Calculated properties

| Crystal | Symmetry | Functional | Hyperbolic window width [eV] | ⟨ε<sub>2</sub>^inter⟩ (800–2500 nm) |
|---|---|---|---|---|
| Hf<sub>4</sub>AlGeC<sub>2</sub> | P-6m2 | r2SCAN | 0.00 | 27 |